Simulation summary

crystal, space group, case, experimental value, method, remark, result
TaIrCu4, F-43m, -, -, HSE06, -, electronic density of states near the Fermi level (within about 0.4 eV) 0.165 states/eV per atom
InWO₄F, C2/m, "neutral missing W atom, supercell of 42 atoms", -, HSE06, -, average outward relaxation of the first-neighbor shell around the defect -0.324 Å; displacement d_max of the most displaced host atom 0.838 Å
ZrSe3, P21/m, "W substituting for Zr, 1 in 12", -, r2SCAN+rVV10, "doubtful: the k-mesh, or the interpolation on it, may be too coarse", lattice parameter a 5.329 Å; unit-cell edge length b 3.732 Å; c lattice constant 9.461 Å; ⟨d⟩ from the doped site to its 8 NNs 2.658 Å; relative variation of the volume per atom -3.077 %
(010)-oriented CaLa₂Zn surface, Immm, 10.8 Å thick film, -, HSE03, doubtful: it includes the strain energy of another functional's geometry, γ_surf 0.60 J/m2
ordered YOBr₀.₅I₀.₅, P4mm, "nanosheet, layer number N = 1", -, rVV10, doubtful, valence band maximum below the vacuum level 6.28 eV
Zr₄AuSnC₂, P-6m2, "Pt-on-Au substitution, 1 out of 4", -, r2SCAN, -, electronic density of states near the Fermi level (within about 0.4 eV) 0.496 states/eV per atom
Ti2NbC, -, "(100) film, about 10 Å thick (on the ordered crystal's own axes)", -, PBEsol, -, lattice parameter a 3.029 Å; unit-cell edge length b 7.425 Å; mean nearest-neighbor separation 2.224 Å; thickness d from the bottommost to the topmost atom 8.250 Å
TaCoSi, F-43m, "Mo substituting for Ta, 1 in 8", -, HSE06, doubtful: it includes the strain energy of another functional's geometry, substitution energy 1.92 eV
Mn₂Co₃Ge, P-3m1, "Sb-on-Ge substitution, 1 out of 6", -, PBEsol, -, substitution energy 0.91 eV
copper cadmium germanium selenide, Fmm2, -, "Cu2CdGeSe4 (α, stannite type, I-42m): band gap 1.29 eV", HSE06, -, theoretical electronic band gap 0.90 eV
(110)-oriented Mg₃IrAu₂ surface, P4/mmm, 13.4 Å thick film, -, LDA, -, E_vac − EF 4.45 eV
Mn₆ZnGeN₂, P4/mmm, "Co-on-Zn substitution, 1 out of 4", -, HSE12s, -, total spin moment per cell 100.2 μ_B; maximum site-projected spin moment 3.923 μ_B